First-principles data

compound & space group & theory & heat of formation [eV per atom] \\
\hline
LaYAgZn & F-43m, no. 216 & PET-MAD-S 1.6 (machine-learned potential) & -0.33 \\